Computed values

According to HSE06-D3(BJ)//r2SCAN+rVV10 with a ωB97M-V cluster correction, the etch step (*O)SiF3 + CF3(g) → *O• + SiF3(CF3)(g) (CF3• breaking the last Si-O back bond, from the Si side; once the site has reacted with 2 HF) on α-cristobalite SiO₂(101) with a surface F concentration of 4.9 × 10¹⁴ atoms/cm² (lateral cell size: 1.63 nm²) (remark: r2SCAN+rVV10 missed its lab check on barriers; a lower path may exist; semilocal DFT tends to lower or remove radicals' barriers) has a barrier height ΔE‡ above the adsorbed pre-reaction complex of 2.66 eV, a transition-state energy minus the sum of the isolated reactant energies of 2.55 eV, a ΔE‡_rev (adsorbed products → TS) of 0.32 eV and an overall energy barrier (largest increase from any state to a subsequent one, including desorption) of 2.72 eV.

At the optB88-vdW//rev-vdW-DF2 level, the reaction Ru(Me-amd)2(CO)2* + O* → Ru(CH3NC(CH3)NCH2)(Me-amd)(CO)2* + OH* on Ru(10-15) precovered with 5.9 O per nm² (1.69 nm² cell, Me-amd: N,N'-dimethylacetamidinate) (remark: the same calculation in rev-vdW-DF2 missed its lab check on clean surfaces' barriers; the layer rearranges into a higher form than its reference, and a lower one may exist; the search may have missed a lower arrangement of the layer) shows a barrier height from the separately adsorbed reactants of 1.75 eV.

At the r²SCAN level, an O atom (bonded to 3 Ga; to 4 Ga without the defect; 3.99 Å from the defect) at an O vacancy holding one H (charge -1; as H on metal; the missing O was bonded to 2 Ga and 1 Zn; nearest metals Ga at 1.7 Å, Zn at 2.0 Å, Ga at 2.5 Å, Zn at 3.0 Å and Ga at 3.1 Å) in a-GaZnO (Ga:Zn = 2:1) (remark: such values missed their lab check; a learned potential made the glass; metals trap two of the electrons) shows a ¹⁷O quadrupolar coupling constant C_Q of 4.83 MHz and a η (EFG) of 0.50.

According to HSE06 on r2SCAN geometries, a Ga atom (bonded to 4 O; 3.84 Å from the defect) at interstitial H (charge -1; as H on metal; nearest metals Ga at 1.8 Å, In at 1.9 Å, Ga at 2.8 Å, Ga at 3.0 Å and Zn at 3.2 Å) in In-Ga-Zn oxide (amorphous, 1:4:1 metal atomic ratio) (remark: such values missed their lab check; a learned potential made the glass; usually not the lowest form at this charge) has a C_Q(⁷¹Ga) of -12.0 MHz.

According to harmonic transition-state theory on optB88-vdW//rev-vdW-DF2, the reaction MoH2(Cp)* → MoH2* + (Cp)* on Si-terminated Mo5Si3(110) (remark: the same calculation in rev-vdW-DF2 missed its lab check on barriers; the saddle has no imaginary mode on a rigid slab; the barrier may be far too high, as the path may not begin at the reactant's lowest pose) has a base-10 logarithm of the forward reaction rate constant in s⁻¹ at 200 °C of -11.6, a base-10 logarithm of the forward reaction rate constant in s⁻¹ at 300 °C of -7.3, a base-10 logarithm of the forward reaction rate constant in s⁻¹ at 400 °C of -4.3 and a log10 of the reverse rate coefficient in s⁻¹ per surface site at 300 °C, for unit coverages of the reacting species of 11.2.

At the HSE06 level, Ga vacancy point defect near the junction of GaN(0001) and Al₀.₅Ga₀.₅N lattice-coherent with it in the plane (in GaN, 3.6 Å from interface 1 (GaN (0001), Ga face, against Al₀.₅Ga₀.₅N), 4 N neighbours) (remark: one site in one model; the defect moves or rebonds away from this site; this method missed its lab check; includes rebonding) shows a 1D configuration coordinate offset ΔQ, charge states +3/0 of 11.8 amu^½ Å.

According to LC-ωPBE-D3(BJ)/SMD//B3LYP-D4, the Si(GeH₃)₃-GeH₃ + OH⁻ + N(CH₃)₄⁺ reaction (aqueous, Si-Ge cleavage, SiGe cluster model) (3 extra explicit H2O, [preassociated etchant] = 1 M, associative mechanism) (remark: this method missed its lab check; the change with temperature is unreliable; ωB97M-V's barriers for Ge and SiGe are far above those from measured etch rates) has a common logarithm of the transition-state theory (TST) rate per bond per second with 1 molar pre-associated etchant at 80 °C of 2.0.

At the r2SCAN+rVV10 level, the ligand transfer F* + Hhfac → hfac* + HF, which hands hfac to the added Ga atom (originally bonded to 6 F) on GaF3(01-12) with one added GaF3 unit (2.01 nm² cell) (remark: not checked against measurements; a surface atom is also pulled from its site) shows a reaction energy from the separated reactants to the separated products of -0.36 eV, a final-state energy before desorption, relative to the separated reactants of -0.87 eV and a desorption energy of the gaseous reaction product of 0.51 eV.

According to PBEsol on HSE06 geometries, the (Ge_La–Va_La) defect complex in hexagonal La₂O₃ in P3̄m1, No. 164 (charge -1, spin 1/2, about C1 symmetry, nucleus: La with 7 O at 2.28 to 2.88 Å, 2.88 Å from the atom with the most spin) (remark: this charge is never the stable one) has an atomic spin population (Voronoi partitioning) of -0.004 electrons.

At the rev-vdW-DF2 level, an ordered monolayer of the alcohol C10H5F17O (R-OH → RO* + H*, R = 1H,1H,2H,2H-perfluorodecyl, H* on a surface anion) on bare tetragonal SrTiO3(001), TiO2-ended (2.2 molecules per nm², 2 per cell) (remark: this kind of calculation missed its lab check) shows a film thickness from the topmost atom of the uncoated substrate to the topmost atom of the monolayer, ignoring hydrogen of 10.5 Å.

At the PBE0-D3(BJ)//ωB97X-D3(BJ) level, the pre-reactive complex for gas-phase ligand exchange between NbF₅ and SiCl(CH₃)₃ to form NbClF₄ and SiF(CH₃)₃ (in the singlet electronic state) (remark: not checked against measurements) shows a ΔH_298 with respect to the isolated reactants of -37.4 kJ/mol.

According to RPBE, Pt diffusion in bulk fcc Ir (remark: the same calculation in r2SCAN missed its lab check) has a migration energy of the Pt–vacancy pair on Ir sites of 2.49 eV.

At the LAK on r2SCAN geometries level, a Ga atom (bonded to 4 O; 2.90 Å from the defect) at an O vacancy (charge +2; the missing O was bonded to 1 In and 2 Ga; nearest metals In at 2.4 Å, Ga at 2.9 Å, In at 3.3 Å, Ga at 3.4 Å and Ga at 3.5 Å) in a-InGaO (In:Ga = 1:1) (remark: such values missed their lab check; a learned potential made the glass; includes a lasting rearrangement of the glass) shows a C_Q(⁷¹Ga) of 26.3 MHz.

At the RPBE//rev-vdW-DF2 level, SiCH₃* → CH₃* + Si* on Al/Cu-terminated θ-CuAl₂(101) shows a reaction barrier measured from the adsorbed reactant of 1.09 eV.

At the HSE06 level, In on Si's site next to interstitial Cr in diamond cubic Si in Fd-3m (charge 0, spin 5/2, about C3v symmetry, nucleus: Si with 4 Si at 2.32 to 2.42 Å and 1 Cr at 2.50 Å, 2.5 Å from the atom with the most spin, mean of 3 alike) (remark: the isotropic part lacks core polarization) shows a weakest principal silicon-29 hyperfine coupling of 7.59 MHz, a middle principal silicon-29 HFC value by magnitude of 8.81 MHz and a largest-magnitude principal value of the ²⁹Si hyperfine tensor of 10.0 MHz.

According to r2SCAN ΔSCF on r2SCAN+rVV10 geometries, an N atom (in C6H18N3Ti; bonded to 2 C and Ti, and to Ti of the surface; one of 2 alike) of reacted TiCp(NMe2)3 (split into C6H18N3Ti (on Si and Ti) and C5H5 (on Ti)) on bare C54-TiSi2(001) (coverage 0.64 per nm²) (remark: not checked against measurements; the thin slab distorts; the surface is metastable, as it has a lower form; other products may be lower) has a core-level N 1s binding-energy shift (relative to N bonded to 2 C and Ti in gaseous TiCp(NMe2)3, after adding the adsorbate-free surface's work function) of -0.66 eV, an initial-state part of the N 1s shift (relative to N bonded to 2 C and Ti in gaseous TiCp(NMe2)3, after adding the adsorbate-free surface's work function) of 1.18 eV and a final-state (screening) part of the N 1s shift (relative to N bonded to 2 C and Ti in gaseous TiCp(NMe2)3, after adding the adsorbate-free surface's work function) of -1.84 eV.

According to rev-vdW-DF2//r2SCAN+rVV10, the etch step *GaBr + HBr(g) → *GaBr-Br + H (on 1 Sb), where Br is shared with Ga (HBr splitting its H-Br bond; once the site has reacted with 1 HBr) on clean GaSb(110) (lateral cell size: 1.58 nm²) (remark: not checked against measurements; a barrierless path may exist; a higher saddle may lie on the way; the molecule first splits at other atoms; the saddle covers only a later part of the step; the saddle covers only part of the step) has a reverse activation energy of 0.16 eV.

At the transition-state theory with Eckart tunneling on PBE0-D3(BJ)//ωB97X-D3(BJ) level, the oxidative addition CoCl₂(g) + SiH₂Cl₂(g) → Co(SiH₂Cl)Cl₃(g) (remark: the same calculation in ωB97M-V missed its lab check on rates; needs a change of spin, so may be far slower; may be far slower at low pressure; a path in another spin may be far faster) shows a log10 of the rate constant in cm³ molecule⁻¹ s⁻¹ (100 °C, sextet path, high-pressure limit) of -62.7, a log10 of the rate constant in cm³ molecule⁻¹ s⁻¹ (200 °C, sextet path, high-pressure limit) of -52.2, a log10 of the rate constant in cm³ molecule⁻¹ s⁻¹ (300 °C, sextet path, high-pressure limit) of -45.3 and a log10 of the rate constant in cm³ molecule⁻¹ s⁻¹ (400 °C, sextet path, high-pressure limit) of -40.5.

According to LAK on r2SCAN geometries, an O atom (bonded to 2 In and 2 Ga; 2.66 Å from the defect) at an O vacancy holding one H (charge +1; as H on metal; the missing O was bonded to 2 In and 1 Ga; nearest metals In at 1.9 Å, Ga at 2.0 Å, In at 2.5 Å, In at 3.4 Å and In at 3.4 Å) in amorphous In-Ga oxide (In:Ga = 2:1) (remark: such values missed their lab check; a learned potential made the glass) has a ¹⁷O quadrupolar coupling constant C_Q of 1.71 MHz.

According to r2SCAN on HSE06 geometries, In_Zr in monoclinic ZrO₂ in P2₁/c, No. 14 (charge 0, spin 1/2, about C1 symmetry, nucleus: O with 2 Zr at 2.09 to 2.13 Å and 1 O at 2.33 Å, with the most spin) (remark: a lower, rearranged state exists; in a test radical the isotropic part was over 25% off the all-electron value) has an isotropic ¹⁷O HFCC of -78.7 MHz and a uniaxial hyperfine constant b of the oxygen-17 nucleus (A∥ = a + 2b) of -91.4 MHz.

According to optB88-vdW//rev-vdW-DF2, the bond-breaking step BH₃* → BH₂* + H* on chlorine-precovered molybdenum (321), 7.2 Cl nm⁻² (periodic surface cell of 1.11 square nanometres) (remark: the same calculation in rev-vdW-DF2 missed its lab check on clean surfaces' barriers; the layer rearranges into a higher form than its reference, and a lower one may exist; the top lies below the separated reactants or products) has a reaction barrier measured from the adsorbed reactant of -0.01 eV, a reverse activation energy relative to the separately adsorbed products of 0.45 eV and an ETS(covered) − ETS(clean), both relative to the gas phase of 0.54 eV.

At the HSE06 level, the (Ga_In–Oᵢ) defect complex in bixbyite In₂O₃ (charge +1, spin 1/2, on the In site with 6 O at a mean 2.19 Å, about C1 symmetry, nucleus: Ga with 6 O at 1.90 to 2.21 Å, part of the defect, 2.01 Å from the atom with the most spin) (remark: the isotropic part lacks core polarization) shows a ⁶⁹Ga isotropic hyperfine coupling of -32.9 MHz and a b(⁶⁹Ga) (axial hf term, A∥ = a + 2b) of -0.69 MHz.

According to DD-RSH-CAM, Ptᵢ in bixbyite Dy₂O₃ (remark: a further charge may be stable; a lower state may be missing; a charge may not be stable; this method missed its lab check) has a lowest stable defect charge state of -3 e.

According to binary-encounter-Bethe (BEB) theory on G0W0 levels//ωB97X-D3(BJ), gaseous RhF3 (name: rhodium trifluoride) (remark: not checked against measurements) has an electron collisional ionisation rate coefficient in a Maxwellian plasma with kT_e = 2 eV of 5.9e-17 m³/s, an electron collisional ionisation rate coefficient in a Maxwellian plasma with kT_e = 3 eV of 7.2e-16 m³/s, an electron collisional ionisation rate coefficient in a Maxwellian plasma with kT_e = 5 eV of 6.4e-15 m³/s and an electron collisional ionisation rate coefficient in a Maxwellian plasma with kT_e = 10 eV of 4.3e-14 m³/s.